compound & system & functional & remark & result \\
\hline
(40-45) twin boundary in WC-type TaN & - & PBEsol & not checked against measurements; a lower structure may exist; the cut leaves faces that lie above the crystal's plain ones & work of separation 4.76 J/m² \\
the fcc Rh(111) / 3.6 Cl atoms per nm² / fcc Rh(111) junction & listed from the bottom up, close-packed rows parallel, the two leads aligned & r2SCAN & this method missed its lab check; an idealized interface; it has moments that may be an artifact & work of separation (at the weakest cut) 2.51 J/m² \\